Simulation summary

We ran r²SCAN+rVV10 on the reaction O-H* + O-HfCl3* → (O)2HfCl2* + HCl (later ligand exchange; following O-H* + HfCl4 → O-HfCl3* + HCl; the grafted Hf is bonded to one O and one OH of the surface) on α-cristobalite SiO₂(101) with 4.9 single Si-OH groups per nm² (1.63 nm² slab cell) (remark: this method missed its lab check on barriers) and found that its activation barrier is 0.69 eV, its reverse barrier (from the adsorbed products) is 0.12 eV and its overall barrier (largest rise from any state to a later one, desorption included) is 0.78 eV.